RaAgF6 (radium silver fluoride) (R-3m) was studied in DFT (r2SCAN), where its colour parameter L* equals 46, its CIELAB a* equals -1, its CIELAB b* (+ yellow, − blue) equals -7 and its CIELAB chroma C* equals 7.